Relaxed structures from a DFT study of Ni at the Σ5 (001) twist grain boundary in bcc Mo

They can include metastable forms and reference structures, such as a clean host or a free molecule. Learned potentials proposed many of the starting structures, and made any amorphous part.

A periodic cell (Mo163Ni), relaxed in r2SCAN with the first 32 atoms held:
164
Lattice="9.9636 0 0 0 9.9636 0 -1.9842 1.9842 26.1971" pbc="T T T"
Mo 8.542 0.077 0
Mo 5.398 1.915 0
Mo 3.56 5.059 0
Mo 0.416 6.897 0
Mo 2.547 2.244 0.391
Mo 6.412 4.729 0.389
Mo 7.529 7.226 0.391
Mo 1.431 9.711 0.389
Mo 3.637 0.346 1.726
Mo 0.344 1.646 1.73
Mo 8.619 5.328 1.726
Mo 5.326 6.629 1.73
Mo 7.367 2.426 1.924
Mo 4.48 3.487 1.946
Mo 1.596 4.55 1.923
Mo 2.384 7.408 1.924
Mo 9.462 8.469 1.946
Mo 6.578 9.532 1.923
Mo 4.986 2.981 24.251
Mo 1.066 5.079 24.274
Mo 3.925 5.868 24.273
Mo 0.004 7.963 24.251
Mo 6.049 10.062 24.274
Mo -1.057 10.85 24.273
Mo 1.845 2.138 24.471
Mo -1.837 3.827 24.467
Mo 6.827 7.12 24.471
Mo 3.145 8.81 24.467
Mo 6.228 4.914 25.808
Mo -1.239 6.03 25.807
Mo 1.246 9.896 25.808
Mo 3.743 11.012 25.807
Mo 8.489 0.484 3.424
Mo 5.459 1.488 3.417
Mo 2.484 2.441 3.404
Mo 9.464 3.477 3.415
Mo 6.48 4.51 3.398
Mo 3.505 5.465 3.423
Mo 0.478 6.47 3.416
Mo 7.467 7.421 3.398
Mo 4.482 8.458 3.416
Mo 1.498 9.492 3.402
Mo 5.477 6.467 4.944
Mo 3.489 0.469 4.951
Mo 0.497 1.486 4.956
Mo 7.471 2.471 4.989
Mo 4.482 3.465 5.008
Mo 1.499 4.462 4.999
Mo 8.472 5.45 4.953
Mo 2.49 7.45 4.995
Mo 9.472 8.449 5.005
Mo 6.485 9.443 4.997
Mo 6.473 4.456 6.539
Mo 7.478 7.442 6.542
Mo 5.48 1.465 6.554
Mo 2.493 2.462 6.561
Mo -0.494 3.456 6.554
Mo 3.488 5.451 6.565
Mo 0.496 6.45 6.554
Mo 4.49 8.441 6.554
Mo 1.498 9.443 6.555
Mo 8.478 10.426 6.568
Mo 0.492 1.456 8.113
Mo 7.476 2.444 8.116
Mo 8.461 5.449 8.109
Mo 5.477 6.441 8.088
Mo 2.511 7.446 8.125
Mo 6.489 9.428 8.141
Mo 3.496 10.428 8.118
Mo 4.484 3.432 8.164
Mo 1.488 4.456 8.158
Mo -0.484 8.423 8.166
Mo 5.487 1.433 9.68
Mo 2.494 2.492 9.721
Mo -0.491 3.438 9.699
Mo 6.455 4.422 9.66
Mo 3.469 5.387 9.711
Mo 0.5 6.445 9.677
Mo 7.502 7.438 9.69
Mo 4.574 8.453 9.715
Mo 1.487 9.432 9.695
Mo 8.438 10.341 9.759
Mo 5.45 6.375 11.105
Mo 0.482 1.443 11.157
Mo 7.543 2.482 11.169
Mo 8.325 5.361 11.197
Mo 2.625 7.519 11.16
Mo 3.41 10.364 11.185
Mo 4.701 3.269 11.413
Mo 1.279 4.647 11.388
Mo -0.304 8.237 11.415
Ni 6.039 10.118 11.834
Mo 7.223 7.876 12.472
Mo 2.425 2.759 12.67
Mo 3.515 5.208 12.703
Mo 8.484 10.201 12.686
Mo 4.607 8.051 13.074
Mo -0.337 2.987 13.156
Mo 6.304 5.062 13.186
Mo 1.378 9.949 13.15
Mo -0.823 6.011 13.432
Mo 6.761 2.127 13.526
Mo 1.777 7.06 13.471
Mo 4.18 10.957 13.518
Mo 4.845 3.173 14.849
Mo 1.102 4.897 14.802
Mo -0.115 8.129 14.829
Mo 6.101 9.892 14.834
Mo 6.947 6.989 14.919
Mo 1.93 1.942 15.03
Mo 7.98 4.051 14.994
Mo 4.053 6.11 15.016
Mo 2.999 8.998 15.02
Mo -0.949 11.075 15.002
Mo 6.943 2.038 16.502
Mo -0.006 3.048 16.496
Mo 2.989 4.026 16.493
Mo 5.998 5.02 16.494
Mo -0.96 6.024 16.484
Mo 1.964 7.004 16.488
Mo 4.988 8.029 16.489
Mo 7.976 9.006 16.479
Mo 1.002 9.975 16.507
Mo 4.019 10.999 16.509
Mo 4.973 3.027 18.041
Mo 1.006 5.012 18.037
Mo -0.007 8.002 18.039
Mo 5.988 9.995 18.041
Mo 1.992 2.019 18.09
Mo 7.972 4.02 18.078
Mo 3.992 6.01 18.076
Mo 6.978 7.004 18.066
Mo 2.991 8.992 18.092
Mo -0.994 10.993 18.077
Mo 6.974 2.018 19.636
Mo 0.001 3.014 19.642
Mo 2.992 4.002 19.637
Mo 5.986 5.001 19.645
Mo -0.994 6 19.64
Mo 1.994 6.996 19.634
Mo 4.986 7.993 19.642
Mo 7.974 8.985 19.633
Mo 3.989 10.98 19.647
Mo 1.004 9.982 19.651
Mo 1.987 2.006 21.247
Mo 4.986 3.005 21.191
Mo 7.986 3.995 21.245
Mo 0.999 5 21.196
Mo 3.989 5.987 21.205
Mo 6.97 6.989 21.24
Mo 0.004 7.985 21.192
Mo 3.004 8.975 21.248
Mo 5.981 9.982 21.198
Mo -0.994 10.969 21.204
Mo 6.977 2.015 22.777
Mo 0.005 2.993 22.784
Mo 2.997 3.967 22.781
Mo 6.021 4.991 22.797
Mo -1.029 5.977 22.793
Mo 1.995 6.997 22.777
Mo 4.987 7.975 22.785
Mo 7.979 8.949 22.779
Mo 1.038 9.972 22.799
Mo 3.953 10.958 22.795

A periodic cell (Mo163Ni), relaxed in r2SCAN with the first 32 atoms held:
164
Lattice="9.9636 0 0 0 9.9636 0 -1.9842 1.9842 26.1971" pbc="T T T"
Mo 8.542 0.077 0
Mo 5.398 1.915 0
Mo 3.56 5.059 0
Mo 0.416 6.897 0
Mo 2.547 2.244 0.391
Mo 6.412 4.729 0.389
Mo 7.529 7.226 0.391
Mo 1.431 9.711 0.389
Mo 3.637 0.346 1.726
Mo 0.344 1.646 1.73
Mo 8.619 5.328 1.726
Mo 5.326 6.629 1.73
Mo 7.367 2.426 1.924
Mo 4.48 3.487 1.946
Mo 1.596 4.55 1.923
Mo 2.384 7.408 1.924
Mo 9.462 8.469 1.946
Mo 6.578 9.532 1.923
Mo 4.986 2.981 24.251
Mo 1.066 5.079 24.274
Mo 3.925 5.868 24.273
Mo 0.004 7.963 24.251
Mo 6.049 10.062 24.274
Mo -1.057 10.85 24.273
Mo 1.845 2.138 24.471
Mo -1.837 3.827 24.467
Mo 6.827 7.12 24.471
Mo 3.145 8.81 24.467
Mo 6.228 4.914 25.808
Mo -1.239 6.03 25.807
Mo 1.246 9.896 25.808
Mo 3.743 11.012 25.807
Mo 8.484 0.494 3.42
Mo 5.454 1.497 3.415
Mo 2.481 2.453 3.401
Mo 9.46 3.487 3.412
Mo 6.474 4.521 3.398
Mo 3.502 5.478 3.421
Mo 0.471 6.479 3.414
Mo 7.462 7.435 3.403
Mo 4.479 8.468 3.412
Mo 1.495 9.504 3.397
Mo 0.489 1.506 4.948
Mo 3.482 0.489 4.951
Mo 7.463 2.49 4.989
Mo 4.479 3.487 5.003
Mo 1.493 4.484 4.998
Mo 8.463 5.472 4.95
Mo 5.47 6.487 4.953
Mo 2.481 7.473 4.99
Mo 9.459 8.468 5.007
Mo 6.475 9.465 5
Mo 6.465 4.487 6.546
Mo 4.477 8.468 6.55
Mo 1.481 9.47 6.543
Mo 5.468 1.495 6.554
Mo 2.483 2.495 6.552
Mo 9.459 3.486 6.552
Mo 3.482 5.478 6.563
Mo 0.485 6.478 6.553
Mo 7.462 7.471 6.557
Mo 8.461 10.457 6.562
Mo 0.486 1.497 8.099
Mo 7.467 2.492 8.116
Mo 8.452 5.479 8.11
Mo 5.471 6.478 8.121
Mo 2.482 7.473 8.117
Mo 3.469 10.467 8.111
Mo 4.477 3.482 8.159
Mo 1.485 4.496 8.159
Mo -0.512 8.459 8.165
Mo 6.462 9.475 8.167
Mo 5.46 1.504 9.684
Mo 2.483 2.535 9.702
Mo -0.493 3.483 9.691
Mo 6.447 4.482 9.684
Mo 3.48 5.46 9.715
Mo 0.484 6.47 9.681
Mo 7.458 7.509 9.719
Mo 4.486 8.47 9.68
Mo 1.457 9.476 9.677
Mo 8.442 10.416 9.712
Mo 0.488 1.502 11.151
Mo 7.549 2.529 11.18
Mo 8.357 5.42 11.18
Mo 5.473 6.507 11.215
Mo 2.572 7.593 11.171
Mo 3.363 10.384 11.195
Mo 4.612 3.35 11.38
Mo 1.354 4.655 11.382
Mo -0.326 8.281 11.399
Mo 6.21 9.653 11.421
Mo 2.424 2.75 12.711
Mo 3.57 5.292 12.696
Mo 7.337 7.708 12.71
Mo 8.491 10.183 12.673
Mo 6.506 4.765 12.996
Ni 4.54 8.125 13.02
Mo -0.432 3.046 13.103
Mo 1.292 9.984 13.202
Mo 6.713 2.009 13.526
Mo -0.733 5.914 13.476
Mo 1.811 7.064 13.497
Mo 4.226 10.857 13.493
Mo 4.814 3.171 14.8
Mo 1.176 4.85 14.81
Mo -0.121 8.099 14.824
Mo 6.162 9.685 14.766
Mo 1.944 1.887 15.02
Mo 7.993 3.976 15.046
Mo 4.135 6.098 15.001
Mo 6.928 6.852 15.016
Mo 3.042 8.965 14.982
Mo -0.949 11.035 15.015
Mo 6.939 1.967 16.484
Mo 0.007 2.997 16.505
Mo 2.996 3.981 16.507
Mo 6 4.949 16.516
Mo -0.938 5.973 16.496
Mo 1.99 6.972 16.477
Mo 5 7.977 16.527
Mo 7.992 8.951 16.512
Mo 1.007 9.936 16.51
Mo 4.033 10.951 16.48
Mo 4.982 2.979 18.028
Mo 1.021 4.975 18.036
Mo 0.007 7.966 18.038
Mo 5.997 9.953 18.031
Mo 2.003 1.978 18.087
Mo 7.983 3.975 18.098
Mo 3.998 5.972 18.075
Mo 6.992 6.957 18.093
Mo 2.999 8.961 18.077
Mo -0.985 10.957 18.081
Mo 6.98 1.986 19.634
Mo 0.01 2.983 19.645
Mo 3 3.974 19.641
Mo -0.981 5.97 19.645
Mo 2.001 6.97 19.632
Mo 4.991 7.964 19.65
Mo 7.981 8.955 19.643
Mo 3.993 10.951 19.64
Mo 5.992 4.968 19.654
Mo 1.009 9.953 19.651
Mo 1.993 1.986 21.246
Mo 4.99 2.982 21.189
Mo 7.99 3.974 21.25
Mo 1.006 4.979 21.198
Mo 3.994 5.967 21.205
Mo 6.973 6.968 21.247
Mo 0.009 7.964 21.193
Mo 3.008 8.955 21.245
Mo 5.986 9.961 21.196
Mo -0.989 10.948 21.208
Mo 6.977 2.006 22.778
Mo 0.007 2.982 22.787
Mo 2.999 3.956 22.783
Mo 6.022 4.979 22.799
Mo -1.027 5.966 22.796
Mo 1.997 6.987 22.777
Mo 4.988 7.963 22.787
Mo 7.98 8.939 22.783
Mo 1.04 9.96 22.798
Mo 3.955 10.946 22.794

A slab (Mo163Ni), relaxed in r2SCAN with the first 32 atoms held:
164
Lattice="9.9636 0 0 0 9.9636 0 0 0 38.3" pbc="T T F"
Mo 6.091 0.108 15.738
Mo 8.925 0.887 15.743
Mo 5.013 2.987 15.703
Mo 1.109 5.09 15.738
Mo 3.943 5.869 15.743
Mo 0.031 7.969 15.703
Mo 1.841 2.189 15.95
Mo 8.189 3.787 15.952
Mo 6.823 7.171 15.95
Mo 3.207 8.769 15.952
Mo 3.747 1.057 17.239
Mo 6.282 4.921 17.241
Mo 8.729 6.039 17.239
Mo 1.3 9.903 17.241
Mo 6.525 2.136 17.725
Mo 3.495 3.86 17.706
Mo 1.543 7.118 17.725
Mo 8.477 8.842 17.706
Mo 9.441 1.721 18.032
Mo 0.591 4.265 18.031
Mo 4.458 6.703 18.032
Mo 5.572 9.247 18.031
Mo 1.653 2.368 19.405
Mo 8.374 3.621 19.4
Mo 6.635 7.35 19.405
Mo 3.392 8.603 19.4
Mo 7.506 0.505 19.589
Mo 4.61 1.551 19.585
Mo 5.417 4.436 19.588
Mo 2.524 5.487 19.589
Mo 9.592 6.533 19.585
Mo 0.435 9.418 19.588
Mo 9.171 0.908 6.527
Mo 5.182 2.921 6.528
Mo 7.832 4.108 6.518
Mo 1.127 4.902 6.542
Mo 3.963 6.148 6.543
Mo 7.236 6.864 6.509
Mo 9.828 8.035 6.533
Mo 5.812 9.921 6.536
Mo 1.916 2.017 6.551
Ni 3.013 8.975 6.75
Mo 4.04 1.015 7.925
Mo 7.013 1.981 7.915
Mo 0.038 2.993 7.924
Mo 3.035 3.987 7.9
Mo 5.982 4.994 7.934
Mo 2.024 6.94 7.915
Mo 5.022 7.963 7.926
Mo 7.979 8.98 7.922
Mo 1.013 0.011 7.951
Mo 9.026 5.963 7.957
Mo 6.003 0.01 9.545
Mo 5.016 2.994 9.542
Mo 4.01 5.976 9.548
Mo 7.012 6.975 9.548
Mo 0.035 7.971 9.54
Mo 3.013 8.969 9.536
Mo 8.995 0.996 9.552
Mo 2.025 1.992 9.559
Mo 8.002 3.982 9.556
Mo 1.038 4.974 9.556
Mo 4.011 0.993 11.098
Mo 7 1.993 11.089
Mo 0.03 2.987 11.096
Mo 3.027 3.984 11.089
Mo 6.016 4.985 11.106
Mo 9.005 5.977 11.114
Mo 2.024 6.981 11.087
Mo 5.008 7.974 11.086
Mo 8.001 8.964 11.092
Mo 1.032 9.962 11.107
Mo 6.008 0.011 12.675
Mo 9.002 0.986 12.675
Mo 2.014 1.996 12.724
Mo 5.017 2.989 12.664
Mo 8.013 3.981 12.721
Mo 1.029 4.989 12.676
Mo 4.019 5.968 12.678
Mo 6.997 6.979 12.717
Mo 0.031 7.972 12.668
Mo 3.033 8.962 12.713
Mo 7.005 2.012 14.226
Mo 0.033 2.99 14.222
Mo 3.026 3.964 14.227
Mo 2.023 6.994 14.223
Mo 5.015 7.97 14.217
Mo 8.007 8.947 14.227
Mo 1.069 0.009 14.258
Mo 3.979 0.986 14.254
Mo 6.052 4.99 14.259
Mo 8.956 5.97 14.259
Mo 2.522 0.504 21.051
Mo 9.5 1.536 21.054
Mo 6.526 2.494 21.066
Mo 3.499 3.496 21.064
Mo 0.528 4.455 21.055
Mo 7.504 5.486 21.052
Mo 4.519 6.518 21.055
Mo 1.545 7.475 21.066
Mo 8.481 8.478 21.064
Mo 5.51 9.437 21.055
Mo 1.528 2.488 22.621
Mo 8.499 3.503 22.622
Mo 6.51 7.47 22.621
Mo 3.518 8.485 22.622
Mo 7.503 0.505 22.658
Mo 4.517 1.502 22.659
Mo 5.509 4.49 22.658
Mo 2.521 5.487 22.658
Mo 9.499 6.484 22.658
Mo 0.527 9.472 22.658
Mo 2.521 0.503 24.197
Mo 9.496 1.506 24.197
Mo 6.511 2.498 24.196
Mo 3.518 3.491 24.203
Mo 0.531 4.49 24.196
Mo 7.503 5.485 24.197
Mo 4.515 6.488 24.197
Mo 1.529 7.48 24.196
Mo 8.499 8.473 24.203
Mo 5.513 9.472 24.196
Mo 7.502 0.508 25.804
Mo 4.522 1.503 25.803
Mo 1.528 2.497 25.782
Mo 8.497 3.492 25.796
Mo 5.512 4.489 25.803
Mo 2.52 5.49 25.804
Mo 9.504 6.485 25.803
Mo 6.51 7.479 25.782
Mo 3.515 8.474 25.796
Mo 0.53 9.471 25.802
Mo 2.522 0.495 27.344
Mo 9.487 1.502 27.342
Mo 6.509 2.498 27.317
Mo 3.529 3.493 27.345
Mo 0.53 4.501 27.341
Mo 7.503 5.477 27.344
Mo 4.505 6.484 27.342
Mo 1.527 7.48 27.317
Mo 8.511 8.475 27.345
Mo 5.512 9.483 27.341
Mo 1.526 2.497 28.9
Mo 6.508 7.479 28.9
Mo 7.484 0.515 28.982
Mo 4.525 1.523 28.984
Mo 8.493 3.476 28.983
Mo 5.532 4.482 28.982
Mo 2.502 5.496 28.982
Mo 9.507 6.504 28.984
Mo 3.511 8.458 28.983
Mo 0.55 9.464 28.982
Mo 6.51 2.5 30.324
Mo 1.528 7.482 30.324
Mo 2.536 0.636 30.422
Mo 9.626 1.488 30.421
Mo 3.388 3.51 30.424
Mo 0.515 4.362 30.42
Mo 7.518 5.618 30.422
Mo 4.644 6.47 30.421
Mo 8.37 8.491 30.424
Mo 5.497 9.344 30.42
Mo 1.526 2.5 31.806
Mo 6.507 7.482 31.806

A slab (Mo163Ni), relaxed in r2SCAN with the first 32 atoms held:
164
Lattice="9.9636 0 0 0 9.9636 0 0 0 38.3" pbc="T T F"
Mo 6.091 0.108 15.738
Mo 8.925 0.887 15.743
Mo 5.013 2.987 15.703
Mo 1.109 5.09 15.738
Mo 3.943 5.869 15.743
Mo 0.031 7.969 15.703
Mo 1.841 2.189 15.95
Mo 8.189 3.787 15.952
Mo 6.823 7.171 15.95
Mo 3.207 8.769 15.952
Mo 3.747 1.057 17.239
Mo 6.282 4.921 17.241
Mo 8.729 6.039 17.239
Mo 1.3 9.903 17.241
Mo 6.525 2.136 17.725
Mo 3.495 3.86 17.706
Mo 1.543 7.118 17.725
Mo 8.477 8.842 17.706
Mo 9.441 1.721 18.032
Mo 0.591 4.265 18.031
Mo 4.458 6.703 18.032
Mo 5.572 9.247 18.031
Mo 1.653 2.368 19.405
Mo 8.374 3.621 19.4
Mo 6.635 7.35 19.405
Mo 3.392 8.603 19.4
Mo 7.506 0.505 19.589
Mo 4.61 1.551 19.585
Mo 5.417 4.436 19.588
Mo 2.524 5.487 19.589
Mo 9.592 6.533 19.585
Mo 0.435 9.418 19.588
Mo 8.898 1.043 6.548
Mo 2.222 2.037 6.539
Mo 8.15 3.942 6.542
Mo 0.801 5.098 6.506
Mo 4.072 5.804 6.545
Mo 0.216 7.847 6.513
Mo 2.849 9.016 6.529
Mo 6.035 0.029 6.565
Mo 6.942 7.033 6.554
Ni 5.026 2.978 6.74
Mo 1.021 0.016 7.921
Mo 4.005 0.975 7.929
Mo 7.032 1.977 7.935
Mo 0.053 2.974 7.915
Mo 3.017 3.987 7.933
Mo 6.017 5.016 7.914
Mo 2.058 6.959 7.934
Mo 5.01 7.973 7.891
Mo 7.993 8.969 7.915
Mo 8.972 5.99 7.959
Mo 5.029 2.983 9.519
Mo 1.023 4.986 9.537
Mo 4.033 5.971 9.548
Mo 0.033 7.977 9.538
Mo 6.012 0.003 9.555
Mo 9.006 0.991 9.561
Mo 2.03 1.988 9.559
Mo 8.003 3.983 9.557
Mo 6.999 6.989 9.57
Mo 3.022 8.959 9.556
Mo 1.04 -0.001 11.1
Mo 4.017 1.002 11.099
Mo 7.01 1.995 11.094
Mo 0.04 2.988 11.091
Mo 3.033 3.98 11.085
Mo 6.017 4.977 11.096
Mo 8.989 5.98 11.111
Mo 2.026 6.971 11.094
Mo 5.014 7.97 11.088
Mo 8.008 8.966 11.094
Mo 6.011 0.009 12.679
Mo 9.002 0.988 12.679
Mo 2.017 1.994 12.723
Mo 5.015 2.99 12.657
Mo 8.017 3.981 12.724
Mo 1.029 4.992 12.669
Mo 4.024 5.968 12.677
Mo 6.997 6.979 12.722
Mo 0.035 7.97 12.664
Mo 3.033 8.96 12.719
Mo 7.007 2.013 14.227
Mo 0.035 2.989 14.219
Mo 3.026 3.966 14.223
Mo 2.025 6.993 14.226
Mo 5.015 7.971 14.218
Mo 8.007 8.947 14.227
Mo 1.072 0.006 14.256
Mo 3.978 0.988 14.255
Mo 6.052 4.991 14.254
Mo 8.962 5.969 14.258
Mo 2.523 0.504 21.052
Mo 9.501 1.537 21.055
Mo 6.527 2.494 21.066
Mo 3.5 3.496 21.064
Mo 0.528 4.455 21.054
Mo 7.504 5.486 21.051
Mo 4.519 6.518 21.054
Mo 1.544 7.476 21.066
Mo 8.481 8.478 21.064
Mo 5.51 9.437 21.055
Mo 1.528 2.488 22.621
Mo 8.499 3.503 22.622
Mo 6.51 7.47 22.621
Mo 3.518 8.485 22.622
Mo 7.503 0.505 22.658
Mo 4.517 1.502 22.659
Mo 5.509 4.49 22.658
Mo 2.522 5.487 22.658
Mo 9.499 6.484 22.659
Mo 0.527 9.472 22.658
Mo 2.521 0.503 24.197
Mo 9.496 1.506 24.197
Mo 6.511 2.498 24.196
Mo 3.518 3.491 24.203
Mo 0.531 4.49 24.196
Mo 7.503 5.485 24.197
Mo 4.515 6.488 24.197
Mo 1.529 7.48 24.196
Mo 8.499 8.473 24.203
Mo 5.513 9.472 24.197
Mo 7.502 0.508 25.804
Mo 4.522 1.503 25.803
Mo 1.528 2.497 25.782
Mo 8.497 3.493 25.796
Mo 5.511 4.489 25.803
Mo 2.52 5.49 25.804
Mo 9.504 6.485 25.803
Mo 6.51 7.479 25.782
Mo 3.515 8.474 25.796
Mo 0.53 9.471 25.803
Mo 2.522 0.495 27.345
Mo 9.487 1.503 27.342
Mo 6.509 2.498 27.318
Mo 3.529 3.493 27.345
Mo 0.53 4.502 27.341
Mo 7.503 5.477 27.345
Mo 4.505 6.484 27.342
Mo 1.527 7.48 27.318
Mo 8.511 8.475 27.345
Mo 5.512 9.483 27.342
Mo 1.526 2.497 28.9
Mo 6.508 7.479 28.9
Mo 7.484 0.515 28.982
Mo 4.525 1.523 28.984
Mo 8.492 3.476 28.983
Mo 5.531 4.482 28.982
Mo 2.502 5.497 28.982
Mo 9.507 6.504 28.984
Mo 3.511 8.458 28.983
Mo 0.549 9.464 28.982
Mo 6.51 2.5 30.324
Mo 1.528 7.482 30.324
Mo 2.535 0.636 30.422
Mo 9.626 1.489 30.421
Mo 3.388 3.51 30.424
Mo 0.515 4.362 30.42
Mo 7.517 5.618 30.422
Mo 4.644 6.47 30.421
Mo 8.37 8.491 30.424
Mo 5.497 9.344 30.42
Mo 1.526 2.501 31.806
Mo 6.508 7.482 31.806

A slab (Mo163Ni), relaxed in r2SCAN with the first 32 atoms held:
164
Lattice="9.9636 0 0 0 9.9636 0 0 0 38.3" pbc="T T F"
Mo 6.091 0.108 15.738
Mo 8.925 0.887 15.743
Mo 5.013 2.987 15.703
Mo 1.109 5.09 15.738
Mo 3.943 5.869 15.743
Mo 0.031 7.969 15.703
Mo 1.841 2.189 15.95
Mo 8.189 3.787 15.952
Mo 6.823 7.171 15.95
Mo 3.207 8.769 15.952
Mo 3.747 1.057 17.239
Mo 6.282 4.921 17.241
Mo 8.729 6.039 17.239
Mo 1.3 9.903 17.241
Mo 6.525 2.136 17.725
Mo 3.495 3.86 17.706
Mo 1.543 7.118 17.725
Mo 8.477 8.842 17.706
Mo 9.441 1.721 18.032
Mo 0.591 4.265 18.031
Mo 4.458 6.703 18.032
Mo 5.572 9.247 18.031
Mo 1.653 2.368 19.405
Mo 8.374 3.621 19.4
Mo 6.635 7.35 19.405
Mo 3.392 8.603 19.4
Mo 7.506 0.505 19.589
Mo 4.61 1.551 19.585
Mo 5.417 4.436 19.588
Mo 2.524 5.487 19.589
Mo 9.592 6.533 19.585
Mo 0.435 9.418 19.588
Mo 5.891 0.046 6.542
Mo 1.823 1.945 6.539
Mo 1.214 4.931 6.528
Mo 3.834 6.108 6.513
Mo 9.951 8.141 6.547
Mo 3.251 8.853 6.508
Mo 5.098 2.962 6.552
Mo 8.013 3.942 6.57
Mo 7.045 6.897 6.555
Ni 8.992 1.003 6.735
Mo 4.007 1.007 7.913
Mo 6.983 2.009 7.928
Mo 0.047 3.006 7.931
Mo 3.036 3.967 7.923
Mo 6.026 4.977 7.919
Mo 9.005 5.969 7.892
Mo 1.992 6.991 7.937
Mo 7.999 8.93 7.909
Mo 1.036 9.961 7.936
Mo 5.05 7.956 7.953
Mo 6.015 0.003 9.548
Mo 8.989 0.995 9.522
Mo 1.03 4.991 9.547
Mo 4.021 5.969 9.541
Mo 0.02 7.972 9.546
Mo 3.032 8.963 9.547
Mo 2.024 1.996 9.559
Mo 5.013 2.989 9.56
Mo 8.005 3.981 9.567
Mo 7.018 6.958 9.571
Mo 4.009 0.995 11.1
Mo 7.004 1.993 11.092
Mo 0.033 2.981 11.089
Mo 3.021 3.979 11.091
Mo 6.017 4.977 11.105
Mo 9 5.977 11.098
Mo 2.023 6.982 11.094
Mo 5.025 7.968 11.101
Mo 8.005 8.964 11.084
Mo 1.027 9.962 11.096
Mo 6.008 0.007 12.677
Mo 9.004 0.984 12.664
Mo 2.016 1.996 12.723
Mo 5.016 2.985 12.669
Mo 8.014 3.979 12.727
Mo 1.031 4.99 12.674
Mo 4.02 5.967 12.673
Mo 7 6.977 12.724
Mo 0.033 7.968 12.668
Mo 3.033 8.961 12.716
Mo 7.006 2.011 14.227
Mo 0.034 2.988 14.219
Mo 3.025 3.964 14.226
Mo 2.025 6.994 14.227
Mo 5.014 7.968 14.222
Mo 8.007 8.946 14.223
Mo 1.069 0.006 14.254
Mo 3.978 0.985 14.254
Mo 6.053 4.988 14.258
Mo 8.961 5.969 14.255
Mo 2.522 0.504 21.051
Mo 9.501 1.536 21.055
Mo 6.526 2.494 21.066
Mo 3.499 3.496 21.064
Mo 0.528 4.455 21.055
Mo 7.504 5.486 21.052
Mo 4.519 6.518 21.055
Mo 1.544 7.475 21.066
Mo 8.481 8.478 21.064
Mo 5.51 9.436 21.055
Mo 1.528 2.488 22.621
Mo 8.499 3.503 22.622
Mo 6.51 7.47 22.621
Mo 3.518 8.484 22.622
Mo 7.503 0.505 22.658
Mo 4.517 1.502 22.659
Mo 5.509 4.49 22.658
Mo 2.521 5.487 22.658
Mo 9.499 6.484 22.658
Mo 0.527 9.472 22.658
Mo 2.521 0.503 24.197
Mo 9.496 1.506 24.197
Mo 6.511 2.498 24.196
Mo 3.518 3.491 24.203
Mo 0.531 4.49 24.197
Mo 7.503 5.485 24.197
Mo 4.515 6.488 24.197
Mo 1.53 7.48 24.196
Mo 8.499 8.473 24.203
Mo 5.513 9.471 24.196
Mo 7.502 0.508 25.804
Mo 4.522 1.503 25.803
Mo 1.528 2.497 25.783
Mo 8.497 3.492 25.796
Mo 5.511 4.489 25.803
Mo 2.52 5.49 25.804
Mo 9.504 6.485 25.803
Mo 6.51 7.479 25.783
Mo 3.515 8.474 25.796
Mo 0.53 9.471 25.803
Mo 2.522 0.495 27.345
Mo 9.487 1.502 27.342
Mo 6.509 2.498 27.318
Mo 3.529 3.493 27.345
Mo 0.53 4.501 27.341
Mo 7.503 5.477 27.345
Mo 4.505 6.484 27.342
Mo 1.527 7.479 27.318
Mo 8.511 8.475 27.345
Mo 5.512 9.483 27.341
Mo 1.526 2.497 28.9
Mo 6.508 7.478 28.9
Mo 7.484 0.514 28.982
Mo 4.525 1.522 28.985
Mo 8.493 3.476 28.982
Mo 5.531 4.482 28.982
Mo 2.502 5.496 28.983
Mo 9.507 6.504 28.984
Mo 3.511 8.457 28.983
Mo 0.55 9.464 28.982
Mo 6.51 2.5 30.324
Mo 1.527 7.482 30.324
Mo 2.535 0.635 30.422
Mo 9.626 1.488 30.421
Mo 3.389 3.51 30.423
Mo 0.514 4.363 30.42
Mo 7.518 5.616 30.422
Mo 4.644 6.47 30.421
Mo 8.371 8.492 30.424
Mo 5.497 9.343 30.42
Mo 1.526 2.501 31.805
Mo 6.509 7.482 31.805
